Calculated properties

Calculations on CuClI (P-1) (P-1 chemical order, 54% hetero-pairs) with r2SCAN yield a computed bandgap of 0.00 eV.
Calculations on Nb$_2$Rb$_3$S$_{11}$ (C2/c) with PBEsol yield a bulk modulus B$_0$ of 12 GPa.
Calculations on AlPt$_2$Pd$_2$ (I4/mmm) with WC yield an average DOS within approximately ±0.2 eV of the Fermi level of 0.974 states/eV per atom.
Calculations on Al$_2$Zr$_5$B$_3$ (R-3m) with PET-OMat-S (machine-learned potential) yield a wavenumber of the lowest-lying optical phonon at the Brillouin zone centre (negative if imaginary) of 50.70 cm⁻¹.
With rev-vdW-DF2, we obtain for SnVTa$_2$Se$_8$ (P3m1) (uniaxial ε_[11-20] = -3%, ε$_⊥$ = 0) an average DOS within approximately ±0.4 eV of the Fermi level of 0.525 states/eV per atom, a degree of spin polarisation around E$_F$ of 21.67 %, a largest on-site spin moment of 1.147 μ_B, a ΔE vs. the undeformed cell of 8.115 meV/atom and a longitudinal stress in uniaxial tension (+) or compression (−) of -3.674 GPa.
Calculations on AuCoBa$_4$ (C2/m) with HSE06 yield an E$_{form}$ of 0.07 eV atom⁻¹.
With r2SCAN, we obtain for GaInSc$_2$O$_6$ (R3) (R3 chemical order, 33% hetero-pairs) a cell volume per atom of 12.3 A^3/atom.
Calculations on PdSBr (C2/m) with MS2 yield a computed bandgap of 0.92 eV.
With PBEsol, we obtain for Al$_6$Cu$_3$Co (P3m1) an average DOS within approximately ±0.2 eV of the Fermi level of 0.191 states/eV per atom, a G$_{Hill}$ of 84.61 GPa, a VRH Young's modulus of 207.0 GPa, an elastic stiffness coefficient c$_{11}$ of 230.9 GPa, an elastic stiffness coefficient c$_{12}$ of 83.49 GPa and an elastic stiffness coefficient c$_{13}$ of 49.99 GPa.
Calculations on cesium strontium bromide (P4/mbm) with rev-vdW-DF2 yield a computed bandgap of 4.23 eV.
With PET-OMAD-S (machine-learned potential), we obtain for In4GaSb2As3 (Cm) a cell volume per atom of 29.5 A^3/atom.
Calculations on In$_6$AgNiPd$_4$ (I4/mmm) with HSE06 yield an E$_{form}$ of -0.49 eV atom⁻¹.
With mBEEF, we obtain for Pb$_3$S$_2$Te (P-3m1) (P3m1 chemical order, 33% hetero-pairs) (remark: doubtful: it includes the strain energy of another functional's geometry) a relative energy taking the P-3m1 atomic ordering with 33% unlike-species pairs as zero of -0.110 meV/atom.
With PBEsol, we obtain for PbBa$_3$O$_4$ (Amm2) an E$_{form}$ of -2.30 eV atom⁻¹.
Calculations on MnK$_2$Cl$_4$Br$_2$ (I4/mmm) with r2SCAN yield a magnetization M of 0.33 Bohr magnetons per atom.
With r2SCAN, we obtain for CaWMnP₂ (I4̄m2) (-2% strain applied along the [100] axis) an average DOS within approximately ±0.2 eV of the Fermi level of 0.533 states/eV per atom, a degree of spin polarisation around E$_F$ of 7.30 % and a largest on-site spin moment of 3.194 μ_B.
With MACE-MPA-0 (machine-learned potential), we obtain for Ti8In (I4/mmm) a cell volume per atom of 17.8 A^3/atom.
With PBEsol, we obtain for Co$_4$TiGe$_3$ (I4/mmm) ((001) biaxial strain, ε = -2.4%) a unit-cell parameter a of 3.981 angstrom, a c-axis length of 12.00 angstrom, a calculated density of 8.758 g/cc, an average nearest-neighbor distance of 2.457 angstrom, a shortest Ti–neighbor distance in the first coordination shell of 2.521 angstrom and a largest Ti–ligand distance in the first coordination shell of 2.949 angstrom.
Calculations on Fe2Pt3Pd2 (C2/m) with HSE06 yield a magnetization M of 1.19 Bohr magnetons per atom.
Calculations on MnNb$_5$ (P4/mmm) (uniaxial ε_[100] = +2%, ε$_⊥$ = 0) with MS-B86bl yield a computed bandgap of 0.00 eV.
Calculations on Cu$_2$La$_2$O$_5$ (Pbam) ((001) biaxial strain, ε = -1.2%) with PBEsol yield an average DOS within approximately ±0.4 eV of the Fermi level of 0.243 states/eV per atom, a ΔE vs. the undeformed cell of 2.820 meV/atom and an average in-plane stress (tensile positive) of -3.237 GPa.
With HISS, we obtain for Ag$_6$Ti$_2$HfMg$_3$ (Cmmm) an average DOS within approximately ±0.4 eV of the Fermi level of 0.389 states/eV per atom, a degree of spin polarisation around E$_F$ of 5.64 % and a largest on-site spin moment of 1.297 μ_B.
Calculations on aluminum monotelluride (Fm-3m) (same cell size and shape as InTe) with r2SCAN yield an average DOS within approximately ±0.2 eV of the Fermi level of 0.524 states/eV per atom and an average band velocity magnitude at E$_F$ of 8.427 10⁵ m/s.
With HSE06, we obtain for CaIrPb2 (Cmcm) an average DOS within approximately ±0.2 eV of the Fermi level of 0.389 states/eV per atom.